## In3Ni12Cr [P4/mmm, No. 123]
r2SCAN meta-GGA results
resistivity times mean free path along worst axis: 28.8 ×10⁻¹⁶ Ω m²
spin polarisation of current: 46 %

## AgCuBa [P-6m2, No. 187]
r2SCAN meta-GGA results
resistivity times mean free path along worst axis: 28.4 ×10⁻¹⁶ Ω m²

## LaPd2Si2 [I4/mmm]
r2SCAN meta-GGA results
resistivity times mean free path along worst axis: 15.2 ×10⁻¹⁶ Ω m²

## AlNi6Sb [P4/mmm, No. 123]
r2SCAN meta-GGA results
resistivity times mean free path along worst axis: 49.4 ×10⁻¹⁶ Ω m²

## Ir3VTi4 [Pmmm, No. 47]
r2SCAN meta-GGA results
resistivity times mean free path along worst axis: 31.5 ×10⁻¹⁶ Ω m²
spin polarisation of current: -5 %

## Zn5Pt3Ba2 [Ibam, No. 72]
r2SCAN meta-GGA results
resistivity times mean free path along worst axis: 29.5 ×10⁻¹⁶ Ω m²

## La4IrPTe2 [P2/m]
r2SCAN+rVV10 results
resistivity times mean free path along worst axis: 49.7 ×10⁻¹⁶ Ω m²

## NiTi2 [I4/mcm, No. 140]
r2SCAN meta-GGA results
resistivity times mean free path along worst axis: 20.5 ×10⁻¹⁶ Ω m²

## Ga2Pt9Mn [P4/mmm, No. 123]
r2SCAN meta-GGA results
resistivity times mean free path along worst axis: 13.1 ×10⁻¹⁶ Ω m²
spin polarisation of current: 9 %

## Sr4Ag2Ga [R-3m]
r2SCAN meta-GGA results
resistivity times mean free path along worst axis: 30.4 ×10⁻¹⁶ Ω m²

## AlAu8Mg2 [Immm, No. 71]
r2SCAN meta-GGA results
resistivity times mean free path along worst axis: 16.4 ×10⁻¹⁶ Ω m²

## Ca2PtZn2 [C2/c]
r2SCAN meta-GGA results
resistivity times mean free path along worst axis: 27.1 ×10⁻¹⁶ Ω m²

## La3Ga4Ge [I4/mcm]
r2SCAN meta-GGA results
resistivity times mean free path along worst axis: 28.2 ×10⁻¹⁶ Ω m²

## RhCr2Ag2S6 [C2/m, No. 12]
r2SCAN meta-GGA results
resistivity times mean free path along worst axis: 399 ×10⁻¹⁶ Ω m²
spin polarisation of current: 99 %

## Hf5Rh6Au [Immm]
r2SCAN meta-GGA results
resistivity times mean free path along worst axis: 25.4 ×10⁻¹⁶ Ω m²

## AlZnZr3 [Cmcm, No. 63]
r2SCAN meta-GGA results
resistivity times mean free path along worst axis: 62.1 ×10⁻¹⁶ Ω m²

## Mn2TaTi3 [P4/mmm, No. 123]
r2SCAN meta-GGA results
resistivity times mean free path along worst axis: 22.2 ×10⁻¹⁶ Ω m²
spin polarisation of current: -14 %

## Y10Sb3Se7 [C2/m, No. 12]
r2SCAN+rVV10 results
resistivity times mean free path along worst axis: 20.1 ×10⁻¹⁶ Ω m²

## Zn2CuSc2 [C2/m, No. 12]
r2SCAN meta-GGA results
resistivity times mean free path along worst axis: 28.9 ×10⁻¹⁶ Ω m²

## AlNbRu2 [P4/mmm, No. 123]
r2SCAN meta-GGA results
resistivity times mean free path along worst axis: 49.8 ×10⁻¹⁶ Ω m²

## RuNi3Y2Si4 [P-4m2, No. 115]
r2SCAN meta-GGA results
resistivity times mean free path along worst axis: 56.0 ×10⁻¹⁶ Ω m²

## InZn4La2Si3 [P-4m2, No. 115]
r2SCAN meta-GGA results
resistivity times mean free path along worst axis: 37.6 ×10⁻¹⁶ Ω m²

## Fe3WSc2 [P6_3/mmc, No. 194]
r2SCAN meta-GGA results
resistivity times mean free path along worst axis: 23.9 ×10⁻¹⁶ Ω m²

## Zn4Mg7Ca3 [C2/m, No. 12]
r2SCAN meta-GGA results
resistivity times mean free path along worst axis: 19.3 ×10⁻¹⁶ Ω m²